{"formula": "niobium diffusion along the CSL heterointerface of Ru(0001) and Ti-terminated TiN(111)", "case": "surface cell ratio 16:13, misorientation 13.9°, ε1 = 0.3% and ε2 = 0.3% in TiN", "xc": "DFT (PBEsol)", "remark": "the same calculation in r2SCAN missed its lab check; an idealized interface", "segregation energy from the energetically most favorable site in bulk ruthenium (negative if exothermic) [eV]": -0.19}
{"formula": "C diffusion along the Σ13 (31-40)[0001] symmetric tilt grain boundary in hcp Ru", "xc": "RPBE", "remark": "the same calculation in r2SCAN missed its lab check", "segregation energy from the energetically most favorable site in bulk ruthenium (negative if exothermic) [eV]": -1.06}